First-principles data

According to r²SCAN, MgNiRh2B (space group P4/mmm) has a d ln μ/d ln V of the magnetic moment μ of 0.71 and an incompressibility K of 182 GPa.
According to r2SCAN+rVV10, C2H5N3NaO4PS (space group P-1) has an enthalpy of formation of -0.94 eV per atom.